Simulation summary

non-crystalline In–Ga–Zn oxide with [In]:[Ga]:[Zn] = 10:1:1, O atom (bonded to 3 In and 1 Ga; to 2 In and 1 Ga without the defect; 2.83 Å from the defect) at an O vacancy holding one H (charge -1; as H on metal; the missing O was bonded to 2 In and 1 Ga; nearest metals Ga at 2.0 Å, In at 2.7 Å, In at 3.0 Å, In at 3.1 Å and In at 3.4 Å) by r2SCAN (remark: not checked against measurements; a learned potential made the glass; it may ionize in a larger cell; metals trap two of the electrons, and in HSE06 such forms are almost never as stable as charge +1; includes a lasting rearrangement of the glass; without the cell's charged background, about 0.2 eV higher per unit of positive charge; with the core hole its sign may differ) → initial-state O 1s core-level binding energy shift relative to the O average in the defect-free film 0.50 eV, O 1s binding energy shift without final-state effects, relative to the same atom in the absence of the defect 0.64 eV
non-crystalline InGaZnO₄, O atom (bonded to 1 In, 1 Ga and 2 Zn; 2.86 Å from the defect) at an O vacancy holding one H (charge +1; as H on metal; the missing O was bonded to 1 In, 1 Ga and 2 Zn; nearest metals Ga at 2.0 Å, Zn at 2.2 Å, Zn at 2.4 Å, In at 3.0 Å and Ga at 3.1 Å) by r2SCAN (remark: not checked against measurements; a learned potential made the glass; without the cell's charged background, about 0.2 eV higher per unit of positive charge; with the core hole its sign may differ) → initial-state O 1s core-level binding energy shift relative to the O average in the defect-free film -0.34 eV, O 1s binding energy shift without final-state effects, relative to the same atom in the absence of the defect -0.15 eV
non-crystalline Ga₂O₃, O atom (bonded to 4 Ga; 3.60 Å from the defect) at interstitial H (charge -1; as H on metal; nearest metals Ga at 1.6 Å, Ga at 2.3 Å, Ga at 2.6 Å, Ga at 2.7 Å and Ga at 3.1 Å) by r2SCAN (remark: not checked against measurements; a learned potential made the glass; usually not the lowest form at this charge; includes a lasting rearrangement of the glass; without the cell's charged background, about 0.2 eV higher per unit of positive charge; with the core hole its sign may differ) → initial-state O 1s core-level binding energy shift relative to the O average in the defect-free film 0.00 eV, O 1s binding energy shift without final-state effects, relative to the same atom in the absence of the defect 0.02 eV
non-crystalline In–Ga–Zn oxide with [In]:[Ga]:[Zn] = 5:1:3, O atom (neighbours Zn at 2.00 Å (which has 4 O), In at 2.17 Å (6 O), In at 2.17 Å (5 O), In at 2.20 Å (5 O); 2.75 Å from the defect) at an O vacancy (charge +2; the missing O was bonded to 3 In and 1 Zn; nearest metals In at 2.3 Å, In at 2.3 Å, Zn at 2.6 Å, In at 2.6 Å and In at 3.7 Å) by r2SCAN (remark: not checked against measurements; a learned potential made the glass; without the cell's charged background, about 0.2 eV higher per unit of positive charge; with the core hole its sign may differ) → initial-state O 1s core-level binding energy shift relative to the O average in the defect-free film 0.18 eV, O 1s binding energy shift without final-state effects, relative to the same atom in the absence of the defect 0.69 eV
non-crystalline In–Ga–Zn oxide with [In]:[Ga]:[Zn] = 4:2:3, O atom (neighbours Zn at 1.87 Å (which has 4 O), In at 2.04 Å (5 O), In at 2.12 Å (5 O)), non-defective cell, melt-quench realization 6 by r2SCAN (remark: not checked against measurements; a learned potential made the glass) → initial-state O 1s core-level binding energy shift relative to the O average in the defect-free film -0.35 eV
amorphous In-Ga-Zn oxide (In:Ga:Zn = 5:1:6), O atom (bonded to 2 In and 2 Zn; 2.91 Å from the defect) at an O vacancy holding two H (charge 0; as two H on metals; the missing O was bonded to 1 In and 3 Zn; nearest metals Zn at 1.9 Å, Zn at 1.9 Å, In at 2.1 Å, Zn at 2.2 Å and In at 3.6 Å) by r2SCAN (remark: not checked against measurements; a learned potential made the glass; with the core hole its sign may differ) → initial-state O 1s core-level binding energy shift relative to the O average in the defect-free film -0.20 eV, O 1s binding energy shift without final-state effects, relative to the same atom in the absence of the defect 0.06 eV
non-crystalline In–Ga–Zn oxide with [In]:[Ga]:[Zn] = 1:3:6, O atom (bonded to 1 In, 1 Ga and 1 Zn; 3.53 Å from the defect) at an O vacancy holding one H (charge +1; as H on metal; the missing O was bonded to 1 In, 1 Ga and 1 Zn; nearest metals Ga at 2.0 Å, Zn at 2.3 Å, In at 2.7 Å, Zn at 3.3 Å and Zn at 3.5 Å) by r2SCAN (remark: not checked against measurements; a learned potential made the glass; includes a lasting rearrangement of the glass; without the cell's charged background, about 0.2 eV higher per unit of positive charge; with the core hole its sign may differ) → initial-state O 1s core-level binding energy shift relative to the O average in the defect-free film -0.30 eV, O 1s binding energy shift without final-state effects, relative to the same atom in the absence of the defect -0.05 eV
amorphous indium-gallium oxide (1:1 In:Ga), O atom (bonded to 3 In and 1 Ga; 3.12 Å from the defect) at an O vacancy (charge 0; the missing O was bonded to 1 In and 2 Ga; nearest metals Ga at 1.4 Å, Ga at 1.6 Å, In at 2.6 Å, In at 3.8 Å and In at 3.9 Å) by r2SCAN (remark: not checked against measurements; a learned potential made the glass; with the core hole its sign may differ) → initial-state O 1s core-level binding energy shift relative to the O average in the defect-free film -0.17 eV, O 1s binding energy shift without final-state effects, relative to the same atom in the absence of the defect -0.14 eV
non-crystalline In–Ga–Zn oxide with [In]:[Ga]:[Zn] = 2:1:2, O atom (neighbours Ga at 1.89 Å (which has 5 O), Zn at 1.94 Å (4 O), Zn at 1.94 Å (4 O); 3.45 Å from the defect) at interstitial H (charge -1; as H on metal; nearest metals Zn at 1.6 Å, In at 2.1 Å, Zn at 2.5 Å, Ga at 2.5 Å and Zn at 3.2 Å) by r2SCAN (remark: not checked against measurements; a learned potential made the glass; usually not the lowest form at this charge; includes a lasting rearrangement of the glass; without the cell's charged background, about 0.2 eV higher per unit of positive charge; with the core hole its sign may differ) → initial-state O 1s core-level binding energy shift relative to the O average in the defect-free film -0.22 eV, O 1s binding energy shift without final-state effects, relative to the same atom in the absence of the defect -0.42 eV
amorphous In-Ga oxide (In:Ga = 1:5), O atom (neighbours Ga at 1.83 Å (which has 4 O), Ga at 1.90 Å (4 O), Ga at 2.01 Å (4 O); 2.27 Å from the defect) at an O vacancy holding one H (charge +1; as H on metal; the missing O was bonded to 3 Ga; nearest metals Ga at 1.8 Å, Ga at 1.8 Å, Ga at 2.2 Å, Ga at 3.5 Å and Ga at 3.9 Å) by r2SCAN (remark: not checked against measurements; a learned potential made the glass; without the cell's charged background, about 0.2 eV higher per unit of positive charge; with the core hole its sign may differ) → initial-state O 1s core-level binding energy shift relative to the O average in the defect-free film 0.44 eV, O 1s binding energy shift without final-state effects, relative to the same atom in the absence of the defect 0.85 eV
non-crystalline In–Ga–Zn oxide with [In]:[Ga]:[Zn] = 1:1:2, O atom (bonded to 2 Ga and 1 Zn; 3.19 Å from the defect) at an O vacancy (charge 0; the missing O was bonded to 1 In, 1 Ga and 2 Zn; nearest metals Zn at 1.6 Å, Zn at 1.7 Å, In at 2.1 Å, Ga at 2.9 Å and Ga at 3.7 Å) by r2SCAN (remark: not checked against measurements; a learned potential made the glass; includes a lasting rearrangement of the glass; with the core hole its sign may differ) → initial-state O 1s core-level binding energy shift relative to the O average in the defect-free film -0.41 eV, O 1s binding energy shift without final-state effects, relative to the same atom in the absence of the defect 0.07 eV
amorphous gallium-zinc oxide (1:5 Ga:Zn), O atom (bonded to 4 Zn; 3.01 Å from the defect) at an O vacancy holding one H (charge +1; as H on metal; the missing O was bonded to 2 Ga and 1 Zn; nearest metals Ga at 1.7 Å, Zn at 1.8 Å, Ga at 3.0 Å, Zn at 3.5 Å and Zn at 3.5 Å) by r2SCAN (remark: not checked against measurements; a learned potential made the glass; includes a lasting rearrangement of the glass; without the cell's charged background, about 0.2 eV higher per unit of positive charge; with the core hole its sign may differ) → initial-state O 1s core-level binding energy shift relative to the O average in the defect-free film 0.16 eV, O 1s binding energy shift without final-state effects, relative to the same atom in the absence of the defect 0.06 eV
non-crystalline In–Ga–Zn oxide with [In]:[Ga]:[Zn] = 2:1:1, O atom (bonded to 2 In and 2 Zn; 2.78 Å from the defect) at an O vacancy (charge +2; the missing O was bonded to 3 In; nearest metals In at 2.2 Å, In at 2.5 Å, Ga at 2.7 Å, Zn at 2.7 Å and Zn at 2.8 Å) by r2SCAN (remark: not checked against measurements; a learned potential made the glass; includes a lasting rearrangement of the glass; without the cell's charged background, about 0.2 eV higher per unit of positive charge; with the core hole its sign may differ) → initial-state O 1s core-level binding energy shift relative to the O average in the defect-free film 0.82 eV, O 1s binding energy shift without final-state effects, relative to the same atom in the absence of the defect 0.60 eV
non-crystalline In–Ga–Zn oxide with [In]:[Ga]:[Zn] = 4:1:1, O atom (bonded to 2 In and 1 Ga; to 3 In and 1 Ga without the defect; 2.18 Å from the defect) at an O vacancy holding one H (charge +1; as H on metal; the missing O was bonded to 2 In, 1 Ga and 1 Zn; nearest metals In at 2.1 Å, Ga at 2.1 Å, In at 2.2 Å, Zn at 2.4 Å and Zn at 3.4 Å) by r2SCAN (remark: not checked against measurements; a learned potential made the glass; without the cell's charged background, about 0.2 eV higher per unit of positive charge; with the core hole its sign may differ) → initial-state O 1s core-level binding energy shift relative to the O average in the defect-free film 0.22 eV, O 1s binding energy shift without final-state effects, relative to the same atom in the absence of the defect 0.69 eV
amorphous indium-zinc oxide (1:3 In:Zn), O atom (neighbours Zn at 1.93 Å (which has 4 O), Zn at 1.98 Å (4 O), Zn at 2.05 Å (4 O), In at 2.22 Å (6 O); 2.14 Å from the defect) at an O vacancy (charge +2; the missing O was bonded to 3 In and 1 Zn; nearest metals Zn at 1.7 Å, In at 2.6 Å, In at 2.7 Å, In at 2.8 Å and Zn at 3.2 Å) by r2SCAN (remark: not checked against measurements; a learned potential made the glass; includes a lasting rearrangement of the glass; without the cell's charged background, about 0.2 eV higher per unit of positive charge; with the core hole its sign may differ) → initial-state O 1s core-level binding energy shift relative to the O average in the defect-free film 0.08 eV, O 1s binding energy shift without final-state effects, relative to the same atom in the absence of the defect 0.44 eV
non-crystalline In–Ga–Zn oxide with [In]:[Ga]:[Zn] = 3:1:1, O atom (bonded to 3 In; 3.48 Å from the defect) at an O vacancy (charge 0; the missing O was bonded to 3 In and 1 Ga; nearest metals In at 1.7 Å, Ga at 1.7 Å, In at 2.6 Å, In at 2.8 Å and In at 3.5 Å) by r2SCAN (remark: not checked against measurements; a learned potential made the glass; with the core hole its sign may differ) → initial-state O 1s core-level binding energy shift relative to the O average in the defect-free film -0.30 eV, O 1s binding energy shift without final-state effects, relative to the same atom in the absence of the defect 0.08 eV
amorphous In-Ga-Zn oxide (In:Ga:Zn = 3:2:1), O atom (bonded to 2 Ga and 1 Zn; 2.77 Å from the defect) at interstitial H (charge -1; as H on metal; nearest metals In at 1.7 Å, Zn at 2.8 Å, In at 3.1 Å, Ga at 3.2 Å and Ga at 3.2 Å) by r2SCAN (remark: not checked against measurements; a learned potential made the glass; usually not the lowest form at this charge; without the cell's charged background, about 0.2 eV higher per unit of positive charge; with the core hole its sign may differ) → initial-state O 1s core-level binding energy shift relative to the O average in the defect-free film 0.16 eV, O 1s binding energy shift without final-state effects, relative to the same atom in the absence of the defect 0.00 eV
non-crystalline In–Ga–Zn oxide with [In]:[Ga]:[Zn] = 1:2:1, O atom (bonded to 2 Ga and 1 Zn; to 3 Ga without the defect; 2.60 Å from the defect) at an O vacancy holding one H (charge -1; as H on metal; the missing O was bonded to 3 Ga; nearest metals Ga at 1.4 Å, Zn at 2.0 Å, Ga at 2.3 Å, Zn at 3.0 Å and Ga at 3.2 Å) by r2SCAN (remark: not checked against measurements; a learned potential made the glass; metals trap two of the electrons, and in HSE06 such forms are almost never as stable as charge +1; without the cell's charged background, about 0.2 eV higher per unit of positive charge; with the core hole its sign may differ) → initial-state O 1s core-level binding energy shift relative to the O average in the defect-free film -0.71 eV, O 1s binding energy shift without final-state effects, relative to the same atom in the absence of the defect -0.41 eV
amorphous gallium-zinc oxide (2:1 Ga:Zn), O atom (bonded to 3 Ga; 2.92 Å from the defect) at interstitial H (charge -1; as a hydroxyl; nearest metals Ga at 2.4 Å, Ga at 2.4 Å, Ga at 2.5 Å, Ga at 2.5 Å and Ga at 2.6 Å) by r2SCAN (remark: not checked against measurements; a learned potential made the glass; metals trap two of the electrons, and in HSE06 such forms are almost never as stable as charge +1; without the cell's charged background, about 0.2 eV higher per unit of positive charge; with the core hole its sign may differ) → initial-state O 1s core-level binding energy shift relative to the O average in the defect-free film 0.10 eV, O 1s binding energy shift without final-state effects, relative to the same atom in the absence of the defect 0.17 eV
amorphous In-Ga oxide (In:Ga = 2:1), interstitial H (charge -1) by r2SCAN (remark: not checked against measurements; a learned potential made the glass; without the cell's charged background, about 0.2 eV higher per unit of positive charge; with the core hole its sign may differ; some sites include a lasting rearrangement of the glass; most sites probably have a lower form) → initial-state O 1s binding energy shift (averaged over O atoms within 4 Å of the defect, relative to the same atoms in the defect-free structure, mean of 8 sites) -0.09 eV, initial-state O 1s core-electron binding energy shift (ΔCEBE) from the same atoms in the defect-free host, averaged over O within 4 Å of the defect, minimum of 8 sites sampled -0.25 eV, initial-state O 1s binding energy shift (averaged over O atoms within 4 Å of the defect, relative to the same atoms in the defect-free structure, maximum of 8 sites) 0.06 eV
amorphous gallium-zinc oxide (1:2 Ga:Zn), O atom (bonded to 2 Ga and 1 Zn; 3.61 Å from the defect) at an O vacancy (charge +2; the missing O was bonded to 4 Zn; nearest metals Zn at 2.2 Å, Zn at 2.6 Å, Zn at 3.0 Å, Ga at 3.1 Å and Zn at 3.2 Å) by r2SCAN (remark: not checked against measurements; a learned potential made the glass; without the cell's charged background, about 0.2 eV higher per unit of positive charge; with the core hole its sign may differ) → initial-state O 1s core-level binding energy shift relative to the O average in the defect-free film -0.26 eV, O 1s binding energy shift without final-state effects, relative to the same atom in the absence of the defect -0.01 eV
non-crystalline In–Ga–Zn oxide with [In]:[Ga]:[Zn] = 3:1:2, O atom (neighbours Zn at 2.01 Å (which has 4 O), In at 2.14 Å (5 O), In at 2.21 Å (6 O), In at 2.23 Å (5 O)), non-defective cell, melt-quench realization 4 by r2SCAN (remark: not checked against measurements; a learned potential made the glass) → initial-state O 1s core-level binding energy shift relative to the O average in the defect-free film 0.48 eV
non-crystalline In–Ga–Zn oxide with [In]:[Ga]:[Zn] = 1:1:4, O atom (bonded to 1 Ga and 3 Zn; 3.10 Å from the defect) at an O vacancy holding one H (charge -1; as H on metal; the missing O was bonded to 1 Ga and 3 Zn; nearest metals Ga at 1.7 Å, Zn at 2.0 Å, Zn at 2.5 Å, Zn at 2.6 Å and Zn at 3.3 Å) by r2SCAN (remark: not checked against measurements; a learned potential made the glass; it may ionize in a larger cell; metals trap two of the electrons, and in HSE06 such forms are almost never as stable as charge +1; includes a lasting rearrangement of the glass; without the cell's charged background, about 0.2 eV higher per unit of positive charge; with the core hole its sign may differ) → initial-state O 1s core-level binding energy shift relative to the O average in the defect-free film -0.22 eV, O 1s binding energy shift without final-state effects, relative to the same atom in the absence of the defect -0.10 eV
amorphous indium-zinc oxide (1:1 In:Zn), O atom (neighbours Zn at 1.93 Å (which has 4 O), Zn at 1.98 Å (3 O), In at 2.18 Å (5 O), In at 2.44 Å (5 O); 2.83 Å from the defect) at an O vacancy holding two H (charge 0; as two H on metals; the missing O was bonded to 2 In and 1 Zn; nearest metals Zn at 1.9 Å, In at 2.0 Å, In at 2.1 Å, In at 3.1 Å and In at 3.4 Å) by r2SCAN (remark: not checked against measurements; a learned potential made the glass; includes a lasting rearrangement of the glass; with the core hole its sign may differ) → initial-state O 1s core-level binding energy shift relative to the O average in the defect-free film 0.18 eV, O 1s binding energy shift without final-state effects, relative to the same atom in the absence of the defect 0.33 eV